First-principles data

According to hybrid DFT (HSE06), a neutral S-on-Pb antisite in SnCdPbS3 (space group P3m1) (24-atom simulation cell, with respect to the elemental phases) has a ΔEf of 1.42 eV.

According to r2SCAN+rVV10, a neutral Ni vacancy defect (site 2 of 3) in Ni3Fe4 (space group P-1) (iron-rich, 28 atoms/cell) (remark: doubtful: it includes the strain energy of another functional's geometry) has a ΔEf of 2.05 eV.

According to rev-vdW-DF2, a neutral Ga vacancy defect (site 2 of 5) in Ga5InPAs5 (space group Pm) (24-atom simulation cell, with respect to the elemental phases) (remark: doubtful: it includes the strain energy of another functional's geometry) has a ΔEf of 2.66 eV.

According to r2SCAN+D3(BJ), a neutral Pd vacancy (next to 3 As, 8 Pd and 2 Pt) in PtPd8As2 (space group P-1) (33-atom cell, from the pure elements) (remark: doubtful: it includes the strain energy of another functional's geometry) has a ΔEf of 1.17 eV.

According to vdW-DF2, a neutral Sb-on-I antisite in SbSI (space group C2/m) (36-atom simulation cell, with respect to the elemental phases) (remark: doubtful: it includes the strain energy of another functional's geometry) has a ΔEf of 2.72 eV.

At the SCAN+rVV10 level, a neutral Hf-on-Na antisite in NaAu3HfTe4 (space group P-43m) (36-atom cell, from the pure elements) (remark: doubtful: it includes the strain energy of another functional's geometry) shows a ΔEf of 3.86 eV.

At the DFT (PBEsol) level, a neutral C vacancy defect (next to 2 C) in GeSi8C3 (space group Pmm2) (48-atom simulation cell, with respect to the elemental phases) (remark: doubtful) shows a ΔEf of 1.23 eV.

According to DFT (r2SCAN), neutral interstitial H in CsH2N (space group P1) (52-atom simulation cell, with respect to the elemental phases) has a ΔEf of 0.67 eV.

According to DFT-LDA, a neutral F vacancy defect in IrK2F6 (space group P-3m1) (27-atom simulation cell, with respect to the elemental phases) (remark: doubtful: it includes the strain energy of another functional's geometry) has a ΔEf of 4.52 eV.

At the DFT (r2SCAN) level, a neutral N vacancy defect (site 6 of 8) in ordered Sc0.25In0.375Ga0.375N (space group Cm) (32-atom simulation cell, with respect to the elemental phases) shows a ΔEf of 2.48 eV.

According to DFT (PBEsol), a neutral As-on-Ta antisite (next to 4 As, 1 Nb, 4 P and 2 Ta) in ordered Ta0.5Nb0.5As1.25P0.75 (space group Cm) (36-atom simulation cell, with respect to the elemental phases) (remark: doubtful: it includes the strain energy of another functional's geometry) has a ΔEf of 4.09 eV.

According to vdW-DF3-opt1, a neutral Pd-on-Al antisite in Al2Pd5 (space group P-1) (aluminum-rich, 28 atoms/cell) (remark: doubtful: it includes the strain energy of another functional's geometry) has a ΔEf of 3.00 eV.

According to AM05, a neutral Ti-on-Sn antisite in Ti4AlSnC2 (space group P-6m2) (32-atom cell, from the pure elements) (remark: doubtful: it includes the strain energy of another functional's geometry) has a ΔEf of 1.45 eV.

According to SCAN, a neutral Mg vacancy defect in MgGeP2 (space group P-4m2) (32-atom simulation cell, with respect to the elemental phases) (remark: doubtful: it includes the strain energy of another functional's geometry) has a ΔEf of 3.47 eV.

At the DFT (PBEsol) level, a neutral Y vacancy in YNi3Si2 (space group P63/mmc) (36-atom cell, from the pure elements) shows a ΔEf of 4.82 eV.

According to DFT (PBEsol), a neutral In vacancy defect (site 2 of 2) in ordered In0.6Al0.4N (space group R-3m) (40-atom simulation cell, with respect to the elemental phases) (remark: doubtful) has a ΔEf of 3.95 eV.